formula  case  theory  remark  mean cation Bader charge in cation plane 1 [e]  mean cation Bader charge in cation plane 2 [e]  mean cation Bader charge in cation plane 3 [e]  mean cation Bader charge in cation plane 4 [e]  mean cation Bader charge in cation plane 5 [e]  mean cation Bader charge in cation plane 6 [e]
shorted capacitor of tetragonal (P4mm) BaTiO3 (001) on SrO-ended SrRuO3(001) and under TiN(001)  17 cation planes thick, ending in TiO2, cubic perovskite SrRuO3 and rock-salt TiN strained to fit the film, abrupt single-domain model, polarized away from the top interface, reached by spontaneous reversal from the opposite polarity, planes counted from the interface that the polarization points away from  r2SCAN+rVV10  not checked against measurements; the top electrode is strained by up to 6.1%  2.19  1.57  2.29  1.56  2.28  1.56
a shorted capacitor of polar (Pca21) Hf0.5Zr0.5O2 (001) between Mo(110) electrodes  8 cation planes thick, ordered alloy, bcc Mo strained to fit the film, abrupt single-domain model, polarization counted from cubic fluorite, with Sr in place of all the outermost cations and 1 O removed for each outermost cation at its top interface, polarized away from the top interface, planes counted from the interface that the polarization points away from  r2SCAN+rVV10  not checked against measurements  1.52  2.60  2.67  2.67  2.67  2.67
(001)-oriented polar orthorhombic HfO$_2$ film (space group Pca2_1) between two short-circuited NiSi$_2$(110) electrodes  8 cation planes thick, fluorite-type NiSi2 strained to fit the film, abrupt single-domain model, polarization counted from cubic fluorite, polarized from bottom to top, with one O moved from the film's outermost layer into the electrode at the top interface, one per 79 Å², neutral cell, planes counted from the interface that the polarization points away from  r2SCAN+rVV10  not checked against measurements  2.53  2.65  2.65  2.65  2.66  2.66
(0001)-oriented wurtzite Zn$_{0.67}$Mg$_{0.33}$O between short-circuited rhodium-terminated RhAl(001) electrodes  8-cation-plane film, minority cations ordered in zigzag chains, CsCl-prototype RhAl strained to the film's in-plane lattice, idealized abrupt single-domain geometry, layer index increasing along P  r2SCAN+rVV10  not checked against measurements; the electrode is strained by up to 5.8%  1.41  1.41  1.41  1.41  1.41  1.41
ferroelectric Pca2_1 Hf$_{0.5}$Zr$_{0.5}$O$_2$(001) film sandwiched between W(110) electrodes under short-circuit conditions  8 cation planes thick, ordered alloy, bcc W strained to fit the film, abrupt single-domain model, polarization counted from cubic fluorite, with Mg in place of all the outermost cations and 1 O removed for each outermost cation at its top interface, polarized away from the top interface, planes counted from the interface that the polarization points away from  r2SCAN+rVV10  not checked against measurements; the film became distorted at an interface  1.70  2.65  2.68  2.68  2.68  2.68
short-circuited SrNbO$_3$/PbTiO$_3$/SrNbO$_3$ (001) capacitor with a tetragonal P4mm film and NbO$_2$-terminated electrodes  17 cation planes thick, ending in PbO, cubic perovskite SrNbO3 strained to fit the film, started as one domain, polarity named as it started, planes counted from the interface that the polarization points away from  r2SCAN+rVV10  not checked against measurements; the film split into two opposed domains, so its polarization and field are only means; the relaxation didn't fully converge  1.41  2.24  1.42  2.26  1.42  2.26
wurtzite ZnO(0001) film sandwiched between two Ta(110) electrodes under short-circuit boundary conditions  8 cation planes thick, bcc Ta strained to fit the film, single domain, planes counted from the interface that the polarization points away from  r2SCAN+rVV10  not checked against measurements; an electrode reconstructed; an interface reacted  0.43  1.25  1.26  1.26  1.26  1.26